First-principles data

compound	space group	theory	result
Sr6YGa(BO3)6	R-3	DFT-HSE06	theoretical minimum direct band gap 6.53 eV; theoretical E_gap with SO coupling 6.46 eV; mass density 4.37 g cm⁻³; signed distance to the hull of all other phases (positive above) -1 meV/atom
LiY18Cu5Si6S42	R3	r2SCANh	V/N 20.1 Å³ per atom